Formula; Case; Method; Remark; Minimum adsorbate–surface C–Ru distance [Å]; Minimum adsorbate–surface H–Ru distance [Å]; Largest C-C bond length inside the adsorbate [Å]; Length of the C–H bond in the adsorbed state [Å]
chd adsorbed on Ru(0001) precovered with 1.3 cod per nm²; 1.59 nm² cell, chd: 1,3-cyclohexadiene, cod: 1,5-cyclooctadiene; rev-vdW-DF2; an adsorbed state may be short-lived; 2.17; 1.90; 1.53; 1.15